First-principles data

| Crystal | Space group | System | measured | Method | Remark | Energy of formation [eV/atom] |
|---|---|---|---|---|---|---|
| AuBa3 | R-3m, no. 166 | - | - | r2SCAN+D4+SOC | - | -0.36 |
| Al4InN2P3 | R3m, no. 160 | - | - | SG4 | doubtful: it includes the strain energy of another functional's geometry | -0.42 |
| CaFeMnSi2 | I-4m2, no. 119 | - | - | HSE | doubtful: the cell isn't fully relaxed | -0.29 |
| La4O | Pm-3m, no. 221 | - | - | r2SCAN+rVV10 | doubtful: it includes the strain energy of another functional's geometry | -1.26 |
| Zr3Si2 | P4/mbm | - | formation enthalpy -385 kJ/mol (298 K) | GGA-PBEsol | - | -0.97 |
| GaI4Y | C2/m, no. 12 | 2D sheet, thickness 1 layer | - | HSE | doubtful: it includes the strain energy of another functional's geometry | -1.28 |
| BPRu2Y | Cmcm, no. 63 | - | - | r²SCAN | - | -0.82 |
| C4Ge2SiSn | I-4, no. 82 | - | - | PET-OMat-S (machine-learned potential) | - | 0.35 |
| HgS2SeZn2 | R3m, no. 160 | - | - | r2SCAN+D3(BJ) | - | -0.68 |
| NbSe8Zr3 | R-3m, no. 166 | 2D sheet, thickness 1 layer | - | PET-OMat-S (machine-learned potential) | doubtful: it includes the strain energy of another functional's geometry | -1.19 |
| PtSe2TaTe2 | Pm, no. 6 | 2D sheet, thickness 1 layer | - | LDA | doubtful: it includes the strain energy of another functional's geometry | -0.35 |
| OSn2Ti6 | Fm-3m, no. 225 | - | - | SevenNet-l3i5 (machine-learned potential) | - | -0.97 |
| CHf2N4 | P-3m1, no. 164 | - | - | r2SCAN+D3(BJ)-ATM | - | -1.34 |
| CaPd2Au4 | I4/mmm | - | - | LDA | doubtful: it includes the strain energy of another functional's geometry | -0.40 |
| AlTi5Zn4 | P4/mmm, no. 123 | - | - | r²SCAN | doubtful | -0.31 |
| Sr2Ag2Ga | C2/c | - | - | PET-MAD-S 1.6 (machine-learned potential) | - | -0.35 |
| Cd2Cu3Si | P63/mmc, no. 194 | - | - | r²SCAN | - | -0.01 |
| GeO4V | I41md, no. 109 | - | - | SCAN | - | -2.27 |
| Co4CuNi | P3m1, no. 156 | - | - | MACE-MPA-0 (machine-learned potential) | - | 0.04 |
| Ti5Pd2NiSi8 | Pm | - | - | LDA | doubtful: it includes the strain energy of another functional's geometry | -0.60 |
| Hf2P2Pd | P63/mmc, no. 194 | - | - | HSE | doubtful: it includes the strain energy of another functional's geometry | -1.21 |
| BeHfSi | P63/mmc, no. 194 | - | - | LAK | doubtful: it includes the strain energy of another functional's geometry | -0.64 |
| Ba4MnNi3As4N2 | P1 | - | - | r²SCAN | doubtful | -0.83 |
| AlGaPd4S6 | P1, no. 1 | - | - | HSE | doubtful: it includes the strain energy of another functional's geometry | -0.60 |